Computed values

LuHBrI in P-3m1, P-3m1 order with 10% unlike pairs
functional: r2SCAN
theoretical energy band gap: 3.6 eV

C28H12F4N4O2S2 in P-1, No. 2, 1 GPa
functional: r2SCAN+D3(BJ)
remark: doubtful: the cell isn't fully relaxed
theoretical energy band gap: 0.4 eV

Na2ScCrO4 in P2/m, No. 10
functional: HSE12s
theoretical energy band gap: 5.2 eV

C5FeO5 in C2/c, No. 15, +2% equibiaxial strain in (001)
functional: HISS
theoretical energy band gap: 5.4 eV